Na3BiSe4 [I-42m] was studied in r²SCAN (remark: without LO-TO splitting), where its highest zone-center phonon frequency equals 208 cm-1.
Fe7Ga [I4/mmm] (-1.5% biaxial strain in the (110) plane) was studied in OFR2, where its net magnetic moment equals 2.1 μB/atom.
Ba2LaRuO6 [R-3] (under biaxial strain of +1.5% in the (0001) plane) was studied in r²SCAN (remark: not the ground state), where its calculated band gap equals 1.0 eV.
Within GGA-PBEsol, FePtCoNi5 [P4/mmm] is found to have a net magnetic moment of 1.0 μB/atom.
Within PET-OMAD-S (machine-learned potential), RuIn3 [P42/mnm] is found to have a formation energy of -0.1 eV/atom.
ordered Hf0.2Zr0.8Se2 [P-3m1] (+3% strain applied along the [11-20] axis) was studied in r2SCAN+rVV10, where its energy relative to the unstrained cell equals 7.574 meV/atom and its uniaxial stress, positive in tension equals 3.105 GPa.
D022 NbAl3 [I4/mmm] (-0.8% biaxial strain in the (110) plane) was studied in r²SCAN, where its density of states within about 0.2 eV of the Fermi level equals 0.144 states/eV per atom, its energy relative to the unstrained cell equals 2.236 meV/atom and its mean in-plane stress, positive in tension equals -2.910 GPa.
MoPt3 [I4/mmm] was studied in AM05, where its formation energy equals -0.3 eV/atom.